Simulation summary

compound  symmetry  system  theory  remark  result
Fe3Pt4Ni5  Pmmm  Zn substituting for Pt (site 1 of 2), 12.5% Zn  GGA-PBEsol  -  density of states within about 0.4 eV of the Fermi level 0.950 states/eV per atom; spin polarisation near the Fermi level -54.89 %; net spin moment of the cell 27.1 μB; largest spin moment on one atom 3.026 μB
PdSe$_2$  Pa-3  substitutional Co impurity at the Pd site (Co$_{Pd}$), 12.5% Co doping  r²SCAN  -  density of states within about 0.4 eV of the Fermi level 0.572 states/eV per atom
Zr$_6$CN$_3$  R3  -  RPBE  -  density of states within about 0.4 eV of the Fermi level 0.549 states/eV per atom
Nb$_2$S$_3$Se  P3m1  -  GFN1-xTB (tight binding)  -  density of states within about 0.4 eV of the Fermi level 1.021 states/eV per atom
NiAs-type NiS(11-20) slab  -  thickness t = 5.1 Å  GGA-PBEsol  -  density of states within about 0.4 eV of the Fermi level 0.772 states/eV per atom
CoNi$_2$Cu$_3$  P3m1  substitutional Ga impurity at the Ni site (Ga$_{Ni}$) (next to 6 Cu and 6 Ni), 12.5% Ga doping  DFT-LDA  -  density of states within about 0.4 eV of the Fermi level 0.818 states/eV per atom; spin polarisation near the Fermi level -40.18 %; net spin moment of the cell 8.083 μB; largest spin moment on one atom 1.483 μB
WTi$_4$C$_5$  R-3m  substitutional N impurity at the C site (N$_{C}$) (site 3 of 3), 20% N doping  DFT-LDA  -  density of states within about 0.4 eV of the Fermi level 0.314 states/eV per atom
LiOs$_2$AgO$_6$  R32  substitutional C impurity at the O site (C$_{O}$) (next to 1 Li and 2 Os), 1 out of 24  GGA-PBE  -  density of states within about 0.4 eV of the Fermi level 0.547 states/eV per atom
SnPtSe$_4$  P2/m  substitutional Zr impurity at the Sn site (Zr$_{Sn}$), 1 out of 4  r2SCAN+D3(BJ)  -  density of states within about 0.4 eV of the Fermi level 0.063 states/eV per atom
WC-type NbN  P-6m2  neutral vacancy on the Nb sublattice (V$_{Nb}$), 36 atoms per supercell  DFT-LDA  doubtful  density of states within about 0.4 eV of the Fermi level 0.207 states/eV per atom
W$_3$MoSi$_8$  Pmmm  substitutional Al impurity at the Si site (Al$_{Si}$) (next to 5 Si and 5 W), 1 out of 16  GGA-PBE  -  density of states within about 0.4 eV of the Fermi level 0.179 states/eV per atom
In2SbBi  P4mm  -  PBE+D3  -  density of states within about 0.4 eV of the Fermi level 0.347 states/eV per atom
Al$_2$PAs  R-3m  neutral vacancy on the Al sublattice (V$_{Al}$), 52 atoms per supercell  DFT-LDA  -  density of states within about 0.4 eV of the Fermi level 0.368 states/eV per atom
MoRu$_4$  P-6m2  substitutional Co impurity at the Ru site (Co$_{Ru}$) (site 3 of 5), 12.5% Co doping  revPBE  -  density of states within about 0.4 eV of the Fermi level 0.974 states/eV per atom; spin polarisation near the Fermi level -3.23 %; largest spin moment on one atom 1.370 μB
Pt$_2$Ga$_3$  P-3m1  neutral vacancy on the Ga sublattice (V$_{Ga}$) (11-fold site), 30 atoms per supercell  r²SCAN  -  density of states within about 0.4 eV of the Fermi level 0.244 states/eV per atom
CuGaSe$_2$  P3m1  substitutional Zn impurity at the Ga site (Zn$_{Ga}$), 1 out of 9  GGA-PBEsol  -  density of states within about 0.4 eV of the Fermi level 0.173 states/eV per atom